First-principles data

FeIr3Al4 [I4/mmm] by DFT (r2SCAN) -> imaginary part of the interband dielectric function at 3 eV 12, imaginary part of the interband dielectric function at 5 eV 7.4
Ca2Ag2Zn [P4/mbm] by DFT (r2SCAN) -> imaginary part of the interband dielectric function at 3 eV 3.1, imaginary part of the interband dielectric function at 5 eV 3.2
rhombohedral AgGaAl2 [R-3m] by DFT (r2SCAN) -> imaginary part of the interband dielectric function at 0.5 eV 65, imaginary part of the interband dielectric function at 0.75 eV 67, imaginary part of the interband dielectric function at 1 eV 57, imaginary part of the interband dielectric function at 1.25 eV 34, imaginary part of the interband dielectric function at 1.5 eV 27, imaginary part of the interband dielectric function at 2 eV 36
tetragonal AgGeTeSe [P4mm] by r²SCAN+rVV10 -> imaginary part of the interband dielectric function at 0.5 eV 16, imaginary part of the interband dielectric function at 0.75 eV 24, imaginary part of the interband dielectric function at 1 eV 14, imaginary part of the interband dielectric function at 1.25 eV 8.4, imaginary part of the interband dielectric function at 1.5 eV 4.4, imaginary part of the interband dielectric function at 2 eV 6.3
Ca3Rh4Ge4 [I-43m] by DFT (r2SCAN) -> imaginary part of the interband dielectric function at 0.5 eV 69, imaginary part of the interband dielectric function at 0.75 eV 52, imaginary part of the interband dielectric function at 1 eV 38, imaginary part of the interband dielectric function at 1.25 eV 18, imaginary part of the interband dielectric function at 1.5 eV 13, imaginary part of the interband dielectric function at 2 eV 13
orthorhombic YRuGa2 [Pnma] by DFT (r2SCAN) -> imaginary part of the interband dielectric function at 3 eV 18, imaginary part of the interband dielectric function at 5 eV 8.7
monoclinic Y6AsP2S3 [C2/m] by DFT (r2SCAN) -> imaginary part of the interband dielectric function at 0.5 eV 9.1, imaginary part of the interband dielectric function at 0.75 eV 4.1, imaginary part of the interband dielectric function at 1 eV 1.8, imaginary part of the interband dielectric function at 1.25 eV 0.96, imaginary part of the interband dielectric function at 1.5 eV 0.58, imaginary part of the interband dielectric function at 2 eV 0.45
tetragonal Mg2AgAu4Zn [P4/mmm] by DFT (r2SCAN) -> imaginary part of the interband dielectric function at 0.5 eV 53, imaginary part of the interband dielectric function at 0.75 eV 53, imaginary part of the interband dielectric function at 1 eV 32, imaginary part of the interband dielectric function at 1.25 eV 18, imaginary part of the interband dielectric function at 1.5 eV 17, imaginary part of the interband dielectric function at 2 eV 14
Nb5B2As [I4/mcm] by DFT (r2SCAN) -> imaginary part of the interband dielectric function at 0.5 eV 68, imaginary part of the interband dielectric function at 0.75 eV 50, imaginary part of the interband dielectric function at 1 eV 40, imaginary part of the interband dielectric function at 1.25 eV 30, imaginary part of the interband dielectric function at 1.5 eV 27, imaginary part of the interband dielectric function at 2 eV 22
tetragonal CaRh2GaGe [I4mm] by DFT (r2SCAN) -> imaginary part of the interband dielectric function at 0.5 eV 37, imaginary part of the interband dielectric function at 0.75 eV 19, imaginary part of the interband dielectric function at 1 eV 14, imaginary part of the interband dielectric function at 1.25 eV 16, imaginary part of the interband dielectric function at 1.5 eV 25, imaginary part of the interband dielectric function at 2 eV 17
hexagonal Co3Al9Si [P6_3/mmc] by DFT (r2SCAN) -> imaginary part of the interband dielectric function at 0.5 eV 72, imaginary part of the interband dielectric function at 0.75 eV 60, imaginary part of the interband dielectric function at 1 eV 54, imaginary part of the interband dielectric function at 1.25 eV 44, imaginary part of the interband dielectric function at 1.5 eV 39, imaginary part of the interband dielectric function at 2 eV 28
trigonal Pd2RhTe6 [P-31m] by r²SCAN+rVV10 -> imaginary part of the interband dielectric function at 0.5 eV 75, imaginary part of the interband dielectric function at 0.75 eV 50, imaginary part of the interband dielectric function at 1 eV 40, imaginary part of the interband dielectric function at 1.25 eV 37, imaginary part of the interband dielectric function at 1.5 eV 31, imaginary part of the interband dielectric function at 2 eV 23
Y3Mg3Rh2Al [P-62m] by DFT (r2SCAN) -> imaginary part of the interband dielectric function at 0.5 eV 77, imaginary part of the interband dielectric function at 0.75 eV 48, imaginary part of the interband dielectric function at 1 eV 31, imaginary part of the interband dielectric function at 1.25 eV 27, imaginary part of the interband dielectric function at 1.5 eV 32, imaginary part of the interband dielectric function at 2 eV 20
monoclinic TiTa6W2 [C2/m] by DFT (r2SCAN) -> imaginary part of the interband dielectric function at 0.5 eV 104, imaginary part of the interband dielectric function at 0.75 eV 52, imaginary part of the interband dielectric function at 1 eV 39, imaginary part of the interband dielectric function at 1.25 eV 28, imaginary part of the interband dielectric function at 1.5 eV 17, imaginary part of the interband dielectric function at 2 eV 14
rhombohedral NbCo4Ga3 [R-3m] by DFT (r2SCAN) -> imaginary part of the interband dielectric function at 3 eV 19, imaginary part of the interband dielectric function at 5 eV 10
monoclinic CaPt3Si2 [C2/m] by DFT (r2SCAN) -> imaginary part of the interband dielectric function at 3 eV 8.7, imaginary part of the interband dielectric function at 5 eV 7.0
tetragonal Sc2MgPd4In [P4/mmm] by DFT (r2SCAN) -> imaginary part of the interband dielectric function at 0.5 eV 62, imaginary part of the interband dielectric function at 0.75 eV 35, imaginary part of the interband dielectric function at 1 eV 23, imaginary part of the interband dielectric function at 1.25 eV 11, imaginary part of the interband dielectric function at 1.5 eV 5.7, imaginary part of the interband dielectric function at 2 eV 6.9
Sr3LaSi8 [P-4m2] by DFT (r2SCAN) -> imaginary part of the interband dielectric function at 3 eV 11, imaginary part of the interband dielectric function at 5 eV 8.2
tetragonal V3RuIr2 [P4/mmm] by DFT (r2SCAN) -> imaginary part of the interband dielectric function at 0.5 eV 74, imaginary part of the interband dielectric function at 0.75 eV 36, imaginary part of the interband dielectric function at 1 eV 34, imaginary part of the interband dielectric function at 1.25 eV 33, imaginary part of the interband dielectric function at 1.5 eV 36, imaginary part of the interband dielectric function at 2 eV 39
Pd5In2Al [Pbam] by DFT (r2SCAN) -> imaginary part of the interband dielectric function at 0.5 eV 88, imaginary part of the interband dielectric function at 0.75 eV 91, imaginary part of the interband dielectric function at 1 eV 47, imaginary part of the interband dielectric function at 1.25 eV 31, imaginary part of the interband dielectric function at 1.5 eV 19, imaginary part of the interband dielectric function at 2 eV 12
Ce2SnO2 [I4/mmm] by DFT (r2SCAN) -> imaginary part of the interband dielectric function at 0.5 eV 39, imaginary part of the interband dielectric function at 0.75 eV 44, imaginary part of the interband dielectric function at 1 eV 16, imaginary part of the interband dielectric function at 1.25 eV 15, imaginary part of the interband dielectric function at 1.5 eV 12, imaginary part of the interband dielectric function at 2 eV 9.1
cubic AgTe2 [Pa-3] by r²SCAN+rVV10 -> imaginary part of the interband dielectric function at 0.5 eV 39, imaginary part of the interband dielectric function at 0.75 eV 21, imaginary part of the interband dielectric function at 1 eV 10, imaginary part of the interband dielectric function at 1.25 eV 7.8, imaginary part of the interband dielectric function at 1.5 eV 6.2, imaginary part of the interband dielectric function at 2 eV 11
SrMnCuAs2 [I-4m2] by DFT (r2SCAN) -> imaginary part of the interband dielectric function at 3 eV 9.5, imaginary part of the interband dielectric function at 5 eV 8.1
orthorhombic YSc3Se4 [Cmmm] by DFT (r2SCAN) -> imaginary part of the interband dielectric function at 0.5 eV 8.2, imaginary part of the interband dielectric function at 0.75 eV 3.7, imaginary part of the interband dielectric function at 1 eV 3.0, imaginary part of the interband dielectric function at 1.25 eV 2.5, imaginary part of the interband dielectric function at 1.5 eV 2.2, imaginary part of the interband dielectric function at 2 eV 2.1
tetragonal Nb8In [I4/mmm] by DFT (r2SCAN) -> imaginary part of the interband dielectric function at 0.5 eV 109, imaginary part of the interband dielectric function at 0.75 eV 73, imaginary part of the interband dielectric function at 1 eV 59, imaginary part of the interband dielectric function at 1.25 eV 46, imaginary part of the interband dielectric function at 1.5 eV 38, imaginary part of the interband dielectric function at 2 eV 25
tetragonal TlCu2S2 [I4/mmm] by DFT (r2SCAN) -> imaginary part of the interband dielectric function at 3 eV 5.2, imaginary part of the interband dielectric function at 5 eV 3.4
orthorhombic ScPdZn [Cmcm] by DFT (r2SCAN) -> imaginary part of the interband dielectric function at 0.5 eV 51, imaginary part of the interband dielectric function at 0.75 eV 37, imaginary part of the interband dielectric function at 1 eV 31, imaginary part of the interband dielectric function at 1.25 eV 22, imaginary part of the interband dielectric function at 1.5 eV 19, imaginary part of the interband dielectric function at 2 eV 11
rhombohedral La2NCl [R-3m] by DFT (r2SCAN) -> imaginary part of the interband dielectric function at 3 eV 1.7, imaginary part of the interband dielectric function at 5 eV 6.5
Ca2RuSn2 [C2/m] by DFT (r2SCAN) -> imaginary part of the interband dielectric function at 0.5 eV 34, imaginary part of the interband dielectric function at 0.75 eV 24, imaginary part of the interband dielectric function at 1 eV 19, imaginary part of the interband dielectric function at 1.25 eV 18, imaginary part of the interband dielectric function at 1.5 eV 18, imaginary part of the interband dielectric function at 2 eV 14
rhombohedral Sc8OSe4S3 [R-3m] by DFT (r2SCAN) -> imaginary part of the interband dielectric function at 3 eV 3.1, imaginary part of the interband dielectric function at 5 eV 6.5
monoclinic BaAu2BiAs [P2_1/m] by r²SCAN+rVV10 -> imaginary part of the interband dielectric function at 0.5 eV 36, imaginary part of the interband dielectric function at 0.75 eV 22, imaginary part of the interband dielectric function at 1 eV 14, imaginary part of the interband dielectric function at 1.25 eV 14, imaginary part of the interband dielectric function at 1.5 eV 15, imaginary part of the interband dielectric function at 2 eV 17
Y2Rh5InGa2 [P4/mbm] by DFT (r2SCAN) -> imaginary part of the interband dielectric function at 3 eV 10, imaginary part of the interband dielectric function at 5 eV 9.0